ωB97M-V/C-PCM//B3LYP-D4 gives the aqueous oxidation of the Si-Ge bond of Si(OSiH3)3-GeH3 (a cluster model of SiGe under its native oxide) by HO2⁻ (3 further explicit waters, etchant at 1 mol/L, multistep oxidation) (remark: this method missed its lab check; no saddle was found, so a constrained structure stands in for it) a Gibbs energy of the first transition state relative to the separated reactants (Si-O forms, 25 °C) of 33.8 kJ/mol.
r²SCAN-D4/SMD//B3LYP-D4 predicts that aqueous-phase scission of the silicon–germanium bond in SiH2F-GeH3 (a molecular model for SiGe) by the OH⁻ ion (microsolvated by 3 extra waters, 1 mol/L etchant, associative route) (remark: this method missed its lab check; no saddle was found, so a constrained structure stands in for it; in ωB97M-V/SMD it lies below a neighboring minimum, so is no barrier from that side) has a Gibbs energy of the first transition state relative to the separated reactants (Si-O forms and H transfer, 25 °C) of 30.0 kJ/mol.